| crystal | theory | remark | theoretical forbidden gap width of the dielectric [eV] |
|---|---|---|---|
| a-Al2Ti2O7–indium arsenide interface | dielectric-dependent PBE0 | a learned potential made the glass; this method failed its lab check | 5.569 |
| amorphous In0.6La0.4O1.5 on GaN | dielectric-dependent PBE0 | a learned potential made the glass | 3.567 |
| amorphous Zr0.7La0.3O1.13N0.48 on 4H-SiC | dielectric-dependent PBE0 | a learned potential made the glass | 3.879 |
| a-In0.7B0.3O1.09N0.27–4H-SiC interface | dielectric-dependent PBE0 | a learned potential made the glass | 2.900 |
| a-Hf0.7Ga0.3O1.85–molybdenum disulfide monolayer interface | dielectric-dependent PBE0 | a learned potential made the glass; this method failed its lab check | 5.968 |
| amorphous Hf0.6Zr0.4O2 on SiGe | dielectric-dependent PBE0 | a learned potential made the glass; this method failed its lab check | 5.797 |
| a-LaYO3–gallium nitride interface | dielectric-dependent PBE0 | a learned potential made the glass | 5.386 |
| a-Ho0.9Hf0.1O1.55–gallium nitride interface | dielectric-dependent PBE0 | a learned potential made the glass; 4f levels left out | 5.565 |